DFT results

## Rb2CdThSe4 (P2/m)
r2SCAN+rVV10 results
electron effective mass m*: 0.49 m_e

## Cs2LiNp3S8 (P1)
HSE06 results
computed VBM–CBM gap: 1.38 eV

## YCo2Ga2 (P4/nmm)
r2SCAN results
yttrium electric field gradient (V_zz): 1.54 ×10²¹ V/m²
asymmetry parameter η of the Y EFG tensor: 0.00

## Sc2MgRh3 (P-3m1)
r2SCAN results
unscreened free-electron (Drude) plasma energy: 5.00 eV
minimum principal-axis bare plasma energy ħω_p,min: 4.94 eV
first (lowest) plasmon energy: 10.42 eV
plasmonic quality factor −ε_1/ε_2 at 633 nm: 0.50
fraction of incident sunlight absorbed by an opaque specimen: 39 %
fraction of daylight transmitted by a 10-nm-thick film: 37 %

## ZnSbO2Br (P21/m)
r2SCAN+rVV10 shifted to the HSE06 gap results
lowest photon energy with direct absorption coefficient α_dir ≥ 1 μm⁻¹: 4.24 eV
computed optical absorption onset relative to E_g: 0.69 eV
lowest photon energy with direct absorption coefficient α_dir ≥ 10 μm⁻¹: 4.29 eV
α at 589 nm (direct transitions only): 0.00 per μm
ideal solar cell efficiency η (thickness L = 0.5 μm, direct absorption): 0.0 %

## U(P2S6)2 (I41/a)
r2SCAN+rVV10 results
phosphorus electric field gradient (V_zz): -3.34 ×10²¹ V/m²
asymmetry parameter η of the P EFG tensor: 0.60

## KCd2Zn2P3 (R-3m)
r2SCAN + spin-orbit coupling results
SOC-induced valence-band spin splitting: 0.00 meV
coefficient α of the SOC-induced valence-band spin splitting: 0.00 eV Å
conduction band spin-splitting energy: 0.00 meV
SOC-induced spin-splitting parameter α (conduction band): 0.00 eV Å

## Cs2GeOSeS (C2/m)
r2SCAN+rVV10 results
density-of-states mass of conduction electrons: 0.47 m_e
electron effective density of states (Nc) at 300 K: 8.1e+18 per cm³
CB1–CB2 separation: 0.97 eV
effective hole mass: 1.6 m_e
valence-band density-of-states effective mass: 2.3 m_e
effective density of states for holes at T = 300 K: 8.6e+19 per cm³

## HoAgPb (P63mc)
r2SCAN results
optical reflectivity R at 450 nm: 50 %
optical reflectivity R at 550 nm: 56 %
optical reflectivity R at 633 nm: 58 %
optical reflectivity R at 650 nm: 58 %

## Sc2TeS2 (Immm)
r2SCAN+rVV10 results
ΔE_hull: 25 meV/atom
E_coh per atom: 5.35 eV atom⁻¹
density ρ: 3.77 g cm⁻³
spin-orbit-corrected formation energy per atom: -1.929 eV atom⁻¹

## FrGa3I8 (C2/m)
r2SCAN+rVV10 results
francium electric field gradient (V_zz): 15.6 ×10²¹ V/m²
asymmetry parameter η of the Fr EFG tensor: 0.83

## SrPt6Ga4 (P-6m2)
r2SCAN results
elastic stiffness constant C11: 238 GPa
elastic stiffness constant C12: 135 GPa
elastic stiffness constant C13: 131 GPa
elastic stiffness constant C33: 220 GPa
elastic stiffness constant C44: 55.4 GPa

## CaMgIrSn (Cmc21)
r2SCAN results
absorption cross section per unit volume of a small sphere in water from 400 to 700 nm: 22 μm²/μm³
absorption cross section per unit volume of a small sphere in water from 700 to 1350 nm: 5.8 μm²/μm³

## BaSrAuSb (F-43m)
r2SCAN+rVV10 results
elastic stiffness constant C11: 78.8 GPa
elastic stiffness constant C12: 19.8 GPa
elastic stiffness constant C44: 16.1 GPa

## YPdAu2 (Fmmm)
r2SCAN results
hyperbolic window width: 0.00 eV
average interband dielectric loss factor ε″ over the 800–2500 nm band: 20

## Cs2Sc2TeSe3 (P3m1)
r2SCAN+rVV10 results
mean atomic volume: 30.2 Å3/atom

## Tl2MgSnO6 (R3)
r2SCAN results
Sn 5p electron count per atom (filled states): 0.9
Sn 5p-band center vs. VBM (occupied states): -3.47 eV
O 2p electron count per atom (filled states): 5.0
O 2p-band center vs. VBM (occupied states): -1.90 eV

## C10H6N2O4S (P-1)
r2SCAN+rVV10 results
ΔE_hull: 351 meV/atom
E_coh per atom: 5.20 eV atom⁻¹
density ρ: 1.75 g cm⁻³

## YScO2(O2) (Cm)
GW (G0W0@r2SCAN) results
computed E_g (direct): 6.34 eV
VBM quasiparticle weight Z: 0.77
quasi-particle pole strength at the conduction band bottom: 0.80
computed band gap in the presence of spin-orbit coupling: 6.19 eV
computed direct gap E_g,dir with spin-orbit coupling included: 6.34 eV

## La3Fe4Al2 (C2/m)
r2SCAN results
mean atomic volume: 21.8 Å3/atom

## La2Pd3ZnSb4 (P-4m2)
r2SCAN results
D(E_F) with spin-orbit interaction: 0.27 per eV per atom

## NaCdVO4 (Cmcm)
r2SCAN results
electron effective mass m*: 3.70 m_e

## Ba4Bi3F17 (P1)
HSE06 results
computed VBM–CBM gap: 6.47 eV

## La4Pt2In5 (P2/m)
r2SCAN results
elastic stiffness constant C11: 97.1 GPa
elastic stiffness constant C12: 46.0 GPa
elastic stiffness constant C13: 43.8 GPa
elastic stiffness constant C22: 65.6 GPa
elastic stiffness constant C23: 52.5 GPa
elastic stiffness constant C33: 102 GPa